According to r²SCAN+rVV10, an unsupported 3-cation-layer Hf0.5Zr0.5O2 (001) slab cleaved from the monoclinic P21/c phase (Hf and Zr in alternate planes, bare) (remark: not checked against measurements; it may have no barrier to the lower form; only metastable) has a layer-resolved ECoN, cation layer 1 from the higher-E_vac surface of 4.9, a layer-resolved ECoN, cation layer 2 from the higher-E_vac surface of 6.3 and a layer-resolved ECoN, cation layer 3 from the higher-E_vac surface of 5.0.